Computed values

Q: What does AM05 give for a neutral Al-on-Mo antisite (8-fold site) in TaWMo4Al2 (R-3m) (32-atom cell, from the pure elements) (remark: doubtful: it includes the strain energy of another functional's geometry)?
A: The formation energy is -0.53 eV.

Q: What does r2SCAN give for a neutral O vacancy (site 2 of 2) in HCrO2 (Cc) (32-atom cell, from the pure elements)?
A: The formation energy is 5.51 eV.

Q: What does PET-OMat-S (machine-learned potential) give for a neutral V_Co center (site 6 of 6) in Co-Cu compound Co3Cu2 (Cm) (30-atom cell, Cu-rich growth conditions)?
A: The formation energy is 1.50 eV.

Task: estimate the HSE06 result for a neutral V_Cl center in potassium lithium copper chloride KLiCu2Cl4 (I222) (32-atom simulation cell, with respect to the elemental phases).
Answer: formation energy 4.06 eV

Q: What does LDA give for a neutral H_i center in strontium silicide Sr3Si5 (P31m) (24-atom simulation cell, with respect to the elemental phases) (remark: doubtful: it includes the strain energy of another functional's geometry)?
A: The formation energy is -0.17 eV.

Task: estimate the r2SCAN result for a neutral S interstitial in Ba3OS2 (P-3m1) (24-atom cell, from the pure elements).
Answer: formation energy 0.15 eV

Q: What does optPBE-vdW give for a neutral V_Au center (4-fold site) in La-Ag-Au-Sn compound La2AgAu3Sn4 (P-4m2) (30-atom simulation cell, with respect to the elemental phases) (remark: doubtful: it includes the strain energy of another functional's geometry)?
A: The formation energy is 0.74 eV.

Q: What does r2SCAN give for a neutral V_Mg center (next to 2 Ga and 10 Mg) in Mg-Ga-Sn compound Mg14GaSn (P-6m2) (32-atom simulation cell, with respect to the elemental phases)?
A: The formation energy is 0.73 eV.